Computed values

Cu with 0.22% Zr, 60 nm grains and Σ5(310) boundaries by VASP (PBEsol) with Borisov's relation → solute concentration in the grain interior 0.032 at%, energy change upon segregation ΔE$_{seg}$ -1.75 eV
copper alloyed with 0.1% zirconium and having 130 nm grains with Σ5(310) boundaries by our DFT code (PBE) with saddles → solute concentration in the grain interior 0.012 at%, energy change upon segregation ΔE$_{seg}$ -1.63 eV, log₁₀(τ/h) 6.38